formula & space group & case & method & remark & total energy with respect to the R-3m-ordered phase [meV/atom] \\
\hline
Pt3PdSe8 & P2/m & - & r2SCAN+D3(BJ) & - & -0.016 \\
Y5Ti3N8 & R-3m & C2/m order with 50% unlike pairs & SevenNet-0 (machine-learned potential) & - & 0.000 \\
Au2SnSb & No. 123 & - & MS-PBEl & doubtful: it includes the strain energy of another functional's geometry & 3.470 \\
Pb2SnCdTe4 & No. 160 & R3m order with 20% unlike pairs & DFT-r2SCAN & - & 1.587 \\
Cs4AsI & No. 123 & P2/m order with 67% unlike pairs & DFT-PBEsol & - & -12.23 \\
LaTlS2 & P2/m & P2/m order with 67% unlike pairs & DFT-HSE06 & doubtful: it includes the strain energy of another functional's geometry & 230.8 \\
CdSn3Se4 & R-3m & R3m order with 12% unlike pairs & DFT-HSE06 & doubtful: it includes the strain energy of another functional's geometry & -2.106 \\
PdAu & No. 227 & - & WC & doubtful: it includes the strain energy of another functional's geometry & -1.164 \\
Ba2PdS & No. 123 & - & DFT-PBEsol & - & -19.98 \\